Simulation summary

Ti3TcRh2 (#123) / r²SCAN / phonon-limited resistivity at 300 K along the best direction in r2SCAN, with any correction for spin-orbit coupling: 21.80 μΩ cm
Sc6AsS3 (#12), spin-orbit: if heavy / r²SCAN / phonon-limited resistivity at 300 K along the best direction in r2SCAN, with any correction for spin-orbit coupling: 27.92 μΩ cm / ratio of the highest to the lowest resistivity by direction in r2SCAN, with any correction for spin-orbit coupling: 1.77 / phonon-limited resistivity at 77 K by Ziman's formula in r2SCAN, with any correction for spin-orbit coupling: 4.33 μΩ cm / rise of the phonon-limited resistivity with temperature at 300 K: 0.379 % per K / Drude lifetime of the electrons at 300 K in r2SCAN, with any correction for spin-orbit coupling: 22.8 fs / plasma energy in r2SCAN, with any correction for spin-orbit coupling: 2.50 eV
Ti4SiN3 (#194) / r²SCAN / phonon-limited resistivity at 300 K along the best direction in r2SCAN, with any correction for spin-orbit coupling: 35.73 μΩ cm
Zr3GeN2 (#194) / r²SCAN / phonon-limited resistivity at 300 K along the best direction in r2SCAN, with any correction for spin-orbit coupling: 36.25 μΩ cm